Q: What does GGA-PBEsol give for SiGe4C (space group P3m1) (under uniaxial strain of +2.25% in the [1-100] direction, other dimensions fixed) (remark: without LO-TO splitting)?
A: The highest zone-center phonon is 627 cm-1.